Calculations on substitutional Bi on the W site in amorphous W36Si14N50 (mean over sites) with RPBE on r2SCAN geometries (remark: not checked against measurements; a learned potential made the glass) yield a formation energy of the substitutional atom, bulk Bi and W references of 2.56 eV.
Calculations on the reaction cyclo[C(CH2O)CHCHCHCH]* → cyclo[C(CHO)CHCHCHCH]* + H* on Pt(111) with rev-vdW-DF2 yield a C-H bond length in the transition state (breaking bond) of 1.52 Å, a magnitude of the imaginary vibrational wavenumber at the saddle point, slab kept rigid of 632 1/cm, a Q_ads^TS (Bader, net) of -0.13 e and a ZPE correction to the forward barrier of -0.18 eV.
With BEEF-vdW on rev-vdW-DF2 geometries, we obtain for an ordered monolayer of the alkyne C6H10 (R-C≡CH → RCC* + ½ H2, R = butyl) on unfunctionalized RuAl(110) (3.19 molecules per nm², 2 per cell) (remark: not checked against measurements; r2SCAN+rVV10's magnetism here may be an artefact) a monolayer formation energy per molecule from the uncoated substrate and the vapor (negative values favorable) of -1.80 eV and a work function Φ of the uncoated substrate of 4.91 eV.
Calculations on the 10 O atoms (those within 4 Å of the defect) at interstitial H (charge -1; as H on metal; nearest metals Ga at 1.6 Å, Ga at 2.7 Å, Zn at 3.0 Å, Zn at 3.0 Å and Ga at 3.1 Å) in amorphous Ga-Zn mixed oxide with a molar Ga-to-Zn ratio of 2:1 with r²SCAN (remark: not checked against measurements; a learned potential made the glass; usually not the lowest form at this charge; without the cell's charged background, about 0.2 eV higher per unit of positive charge) yield a site-averaged initial-state O 1s CLBE shift relative to the same sites without the defect of -0.03 eV.
With TASK, we obtain for N on O's site with added H near the interface of amorphous Al2O3 on amorphous InGaZnO4 (6.5 Å into the amorphous InGaZnO4 from interface 1) (remark: one site in one model; a metastable level in HSE06; the glass itself may hold the carrier; the passivant doesn't stay bonded at the defect; includes a wider rearrangement of the stack; the same calculation in HSE06 missed its lab check) a defect level (+2/+1) above EV of a-InGaZnO4 of 1.86 eV.
With PBEsol, we obtain for the polar Pca2₁ phase of Hf0.5Zr0.5O2 with 12.5 cat.% Y and 6.25 cat.% W (stress-free, one quasi-random Hf13Zr13Y4W2O64 cell, uniform polarization reversal with oxygen crossing the cation planes, through Pbcm) (remark: not checked against measurements) a transition-state energy for polarization switching, relative to the initial polar state of 162.5 meV per formula unit, an E_reversed − E_initial (dopants fixed in place) of 3.0 meV per formula unit and a ½ΔP on switching, c-axis component of 70.4 μC cm⁻².
With optB88-vdW on rev-vdW-DF2 geometries, we obtain for an ordered monolayer of the amine C12H27N (R-NH2 → RNH2*, R = dodecyl) on unfunctionalized MgO(100) (3.25 molecules per nm², 2 per cell) (remark: this kind of calculation missed its lab check; such changes were mostly too negative) a work function shift ΔΦ on coating (vacuum-level step, excluding band bending) of -1.39 eV.
With RPBE//rev-vdW-DF2, we obtain for the reaction Zr(CH3O)(MeCp)2(CH3)* → Zr(CH3O)(MeCp)(CH3)* + (MeCp)* on Si-terminated ZrSi2(021) (axes c < a < b) (remark: the saddle is mainly another motion than the bond's breaking) an intrinsic activation energy of the surface step, from the adsorbed reactant of 2.52 eV and a transition-state energy relative to the gas-phase reactant of 2.58 eV.
Calculations on an ordered monolayer of the carboxylic acid C7H6O2 (R-COOH → RCOO* + ½ H2, R = phenyl) on bare CoSi2(111), ending in a Si-Co-Si trilayer (3.28 molecules per nm², 2 per cell) with r2SCAN+rVV10 on rev-vdW-DF2 geometries (remark: not checked against measurements) yield a monolayer formation energy per molecule from the uncoated substrate and the vapor (negative values favorable) of -1.59 eV and a work function Φ of the uncoated substrate of 5.34 eV.
Calculations on a substitutional La impurity at the Zr site in m-zirconia (net spin 2 μB at charge +1 and 1 μB at charge 0) with HISS + one-dimensional multiphonon theory with HSE06 coupling (remark: the same atoms are lower as another defect; the host also self-traps holes; from an extrapolated curve; near or past the s-wave limit, so it only shows fast capture; such values missed their lab check badly, and real capture can be far faster) yield a hole-capture cross section of the 0 charge state at 300 K, direct multiphonon process of 1.7e-14 cm².
Calculations on H diffusion into the Mo(100) surface (the most weakly bound atom of an adsorbed layer of 10.1 H atoms/nm² (8 per cell), with the others left on the surface, from its most stable site on the surface to that up to 2.15 Å deep) with r2SCAN+rVV10 on rescaled rev-vdW-DF2 geometries (remark: not checked against measurements; the saddle leads to a state with another adatom moved) yield an overall activation energy (no ZPE) of 0.89 eV.
With PBEsol ΔSCF on r2SCAN+rVV10 geometries, we obtain for a C atom (in a molecule with no bond to the surface; bonded to 2 H and 2 C; one of 2 alike) of intact adsorbed 3-hexyne on trimethylsilylated α-cristobalite SiO2(101) (2.4 OSiMe3/nm², 2.4 OH/nm²) (coverage 0.61 per nm²) (remark: its lab check passed, but had no case like this; one of several forms of this termination; at best metastable, as a reacted form is lower) a C 1s binding energy (referenced to the vacuum level of the adsorbate-free surface, calibrated to one measured line) of 290.59 eV.
Calculations on interstitial oxygen near the interface between amorphous SiO2 and the underlying amorphous InGaZnO4 (5.1 Å into the amorphous InGaZnO4 from interface 1, bonded to 1 O at charge +2, bonded to 1 Ga + 1 In + 1 Zn at charge 0) with HSE06 (remark: one site in one model; a metastable level; includes a wider rearrangement of the stack; the defect moves or rebonds away from this site; its depth differs with its charge; this method missed its lab check) yield a defect level (+1/0) above EV of a-InGaZnO4 of 1.45 eV, an energy from the +1/0 transition level up to the amorphous InGaZnO4 CBM of 1.18 eV, a defect level (+1/0) above EV of a-SiO2 of 1.82 eV and an energy from the +1/0 transition level up to the amorphous SiO2 CBM of 5.66 eV.
Calculations on the reactant complex of the gas-phase ligand exchange Sn(N(CH3)2)4 + BH3 → SnH(N(CH3)2)3 + BH2N(CH3)2 (singlet) with ωB97X-D3(BJ) yield a r(B–N) for the bond made in the reaction of 1.62 Å and a bond order (Mayer) of the B–N bond formed on going from reactants to products of 0.70.
With r2SCAN-D4/SMD//B3LYP-D4, we obtain for the aqueous cleavage of the Ge-Si bond of GeH(SiH3)(OH)-SiH3 (a cluster model of SiGe) by acid hydrolysis with H3O⁺ (3 further explicit waters, etchant at 1 mol/L, direct path with no adduct) (remark: this method missed its lab check; the change with temperature is unreliable; a structure keeps a stray imaginary mode; probably too high, as the hydronium must stay beside the bond; ωB97M-V's barriers for Ge and SiGe are far above those from measured etch rates) a log10 of the per-bond transition state theory rate in s⁻¹ at 80 °C in 1 M etchant of -15.0 and a log10 of the per-bond transition state theory rate in s⁻¹ at 160 °C in 1 M etchant of -11.5.
Calculations on the formation of OsO3(OH)Br from OsO4 and HBr via gas-phase addition with PW6B95-D3(BJ)//ωB97X-D3(BJ) (remark: not checked against measurements) yield a ΔHr(T = 298 K) of 46.1 kJ mol⁻¹.
Calculations on the gas-phase abstraction Ti(N(CH3)2)2Cl2 + CH3 → Ti(N(CH3)2)2Cl + CH3Cl with PW6B95-D3(BJ)//ωB97X-D3(BJ) (remark: the same calculation in ωB97M-V missed its lab check on transition metals' reaction enthalpies) yield a ΔHr(T = 298 K) of 75.5 kJ mol⁻¹.
Calculations on the reaction 1/2 [Cu(iPr-amd)]2(g) + 1/2 H2O2(g) → Cu(s) + CH3CH(CH3)NC(CH3)NC(CH3)CH3(g) + H2O(g) (iPr-amd: N,N'-diisopropylacetamidinate) with rev-vdW-DF2 (remark: this method missed its lab check, putting depositions too far uphill) yield a ΔE_rxn (electronic) of -1.21 eV, a ΔrG at 200 °C, pi = 1 bar for every gas of -2.21 eV, a ΔrG at 300 °C, pi = 1 bar for every gas of -2.40 eV and a ΔrG at 400 °C, pi = 1 bar for every gas of -2.59 eV.
With HISS, we obtain for the F-decorated V_O near the interface between the (001) face of monoclinic HfO2 and amorphous SiO2 (0.5 Å into the monoclinic HfO2 from interface 2) (remark: one site in one model; shallow levels aren't counted; includes a wider rearrangement of the stack) a stable charge state (EF at VBM of monoclinic HfO2) of 1 e and a lowest-energy charge state with EF at the CBM of monoclinic HfO2 of -2 e.
With transition-state theory on rev-vdW-DF2//r2SCAN+rVV10, we obtain for the reaction H* + H* → H2(g) (recombinative desorption) at two bonded surface atoms (In-H and N-H) on otherwise bare InN(11-20) (1.40 nm² cell) (remark: r2SCAN+rVV10 missed its lab check on barriers) a log10(k/s⁻¹) at 400 °C of -1.1, a log10(k/s⁻¹) at 550 °C of 1.5 and a log10(k/s⁻¹) at 700 °C of 3.3.
Calculations on Cd on Ti's site in tetragonal SrTiO3 in I4/mcm (charge -1, spin 1/2, about C1 symmetry, nucleus: Cd with 6 O at 2.14 to 2.22 Å, part of the defect, 4.38 Å from the atom with the most spin) with r2SCAN on HSE06 geometries (remark: this charge is never the stable one; some of the distortion may be the host's own; the isotropic part lacks core polarization) yield an A_iso(¹¹¹Cd) of 75.1 MHz and an anisotropic ¹¹¹Cd hyperfine coupling constant b (A∥ = a + 2b) of -21.2 MHz.
With HSE06 ΔSCF on r2SCAN+rVV10 geometries, we obtain for an F atom (in F4Mo; bonded to Mo; F-Mo 1.85 Å; one of 2 alike) of reacted MoF6 (split into F4MoO (with O from the slab, on O and Ti) and 2 × F (on Ti)) on pristine (110) facet of rutile-type TiO2 (coverage 0.87 per nm²) (remark: its lab check passed, but had no case like this; other products may be lower) a F 1s binding energy (referenced to the vacuum level of the adsorbate-free surface, calibrated to one measured line) of 690.11 eV.
Calculations on a substitutional Bi impurity at the S site in 1T-hafnium disulfide with r2SCAN+rVV10 with HSE06 band edges (remark: a further charge may be stable; this method missed its lab check) yield a lowest stable charge state q of -1 e.
With PBEsol + dilute-defect thermodynamics, we obtain for Al3Hf in I4/mmm (0.2 at.% excess Al, D022 structure) (remark: the same calculation in r2SCAN missed its lab check on diffusion in compounds; a lower path may exist) an in-plane (basal) effective diffusion activation energy for interstitial Hf at 300 °C, sum of formation and migration energies of 5.07 eV.